Computed values

r²SCAN predicts that MgTa4Rh5 (space group P4/mmm) has a ⟨ε2^inter⟩ (800–2500 nm) of 27.
r²SCAN predicts that cubic La3Ni6Zn2 (space group Im-3m) has a reflectivity for light of wavelength 450 nm of 58 %, a reflectivity for light of wavelength 550 nm of 60 %, a reflectivity for light of wavelength 633 nm of 62 % and a reflectivity for light of wavelength 650 nm of 63 %.
r²SCAN+rVV10 gives monoclinic Cu3PdBr8 (space group C2/m) an E_form of -0.4 eV per atom.
r²SCAN predicts that CaFe6Ga6 (space group Immm) has a density of states at the Fermi level of 0.54 per eV per atom.
r²SCAN predicts that tetragonal TbNi2B2C (space group I4/mmm) has a ⟨ε2^inter⟩ (800–2500 nm) of 20.
r²SCAN gives orthorhombic Y3BiO7 (space group Cmcm) a mean net atomic charge of Y from Bader analysis of 2.26 e, a mean net atomic charge of Bi from Bader analysis of 2.64 e and a mean net atomic charge of O from Bader analysis of -1.35 e.
r²SCAN gives orthorhombic uranium rhodium germanide (space group Pnma) a Ge 4s orbital occupancy per atom of 1.2, an EF-referenced center of mass of the occupied Ge 4s partial DOS of -9.00 eV, a Ge 4p orbital occupancy per atom of 2.6 and an EF-referenced center of mass of the occupied Ge 4p partial DOS of -3.04 eV.
r²SCAN gives orthorhombic La3Pd3Ge (space group Imm2) a zz component of the Ge electric-field-gradient tensor in its principal axis system of -6.36 ×10²¹ V/m², an asymmetry parameter η of the Ge EFG tensor of 0.16, a size of the Ge NMR quadrupolar coupling CQ of 30.2 MHz and a highest Ge NQR frequency of 5.02 MHz.
r²SCAN gives tetragonal Mn2CoGe (space group P4/mmm) an average Bader volume per Mn atom of 11.5 Å³, an average Bader volume per Co atom of 13.3 Å³ and an average Bader volume per Ge atom of 17.0 Å³.
r²SCAN gives Y2RuZn2 (space group C2/m) a worst-axis resistivity scaling figure of merit ρ0 × λ of 25.8 ×10⁻¹⁶ Ω m².
r²SCAN+U gives monoclinic LiWP2O7 (space group P21) an average Bader volume per Li atom of 3.5 Å³, an average Bader volume per W atom of 13.8 Å³, an average Bader volume per P atom of 2.8 Å³ and an average Bader volume per O atom of 16.2 Å³.
r²SCAN+rVV10 gives orthorhombic thallium monochloride (space group Cmcm) an electron effective mass along [100] of 0.31 m_0, an effective electron mass in the c direction of 0.36 m_0 and an electron effective mass along b of 0.38 m_0. Measurements on TlCl (CsCl structure, Pm-3m) find an electron mass of 0.56 m_e (polaron mass, R point). Measurements on TlCl (Pm-3m) find an electron mass of 0.56 m_e (polaron mass, cyclotron resonance).